PBE0-D3(BJ)//ωB97X-D3(BJ) run on gas-phase dissociative electron attachment e⁻ + Sn(iPr)(NMe2)3 → Sn(NMe2)3⁻ + iPr (remark: not checked against measurements) finished: thermochemical threshold energy at 0 K = 0.04 eV
PBE0-D3(BJ)//ωB97X-D3(BJ) run on dissociative (e,2e) ionization of gas-phase V(NH2) to V⁺ and neutral NH2 (remark: not checked against measurements) finished: thermochemical threshold energy at 0 K = 10.15 eV